{"formula": "ZrCo2Si2", "sg": "I4/mmm", "case": "-1.5% uniaxial deformation along [110]", "xc": "SevenNet-0 (machine-learned potential)", "volume [Å³ per atom]": 13.5}
{"formula": "InGaZnO4", "sg": "R3m", "xc": "DFT (PBE)", "volume [Å³ per atom]": 12.1}
{"formula": "ordered CdSe0.4Te0.6", "sg": "I-4m2", "xc": "AM05+U", "volume [Å³ per atom]": 32.1}
{"formula": "Zn4C3", "sg": "R-3m", "xc": "DFT (PBE)", "volume [Å³ per atom]": 12.6}
{"formula": "Pd2Ni2SiGe3", "sg": "Pm", "case": "-1.5% biaxial strain in the (001) plane", "xc": "DFT (PBEsol)", "volume [Å³ per atom]": 14.1}
{"formula": "ordered Hf0.75Ti0.25O2", "sg": "P2/m", "case": "at 3 GPa", "xc": "DFT (r2SCAN)", "volume [Å³ per atom]": 11.8}
{"formula": "ordered CoNiGe0.5Si1.5", "sg": "Pm", "case": "-2% uniaxial deformation along [001]", "xc": "MACE-MPA-0 (machine-learned potential)", "volume [Å³ per atom]": 12.2}
{"formula": "TiSi2N4", "sg": "I-42d", "xc": "GFN1-xTB (tight binding)", "volume [Å³ per atom]": 10.3}
{"formula": "Fe7Nb6 μ phase", "case": "(0001) in-plane biaxial strain of -1%", "xc": "SevenNet-l3i5 (machine-learned potential)", "volume [Å³ per atom]": 14.1}
{"formula": "ordered Ge0.75Si0.25", "sg": "Cm", "case": "(001) in-plane biaxial strain of -3%", "xc": "GFN1-xTB (tight binding)", "volume [Å³ per atom]": 23.0}
{"formula": "ScSi2TaO8", "sg": "I-4m2", "xc": "DFT-LDA", "volume [Å³ per atom]": 10.2}
{"formula": "ordered In0.5Al0.5P0.25Sb0.75", "sg": "R3m", "xc": "DFT-LDA", "volume [Å³ per atom]": 28.8}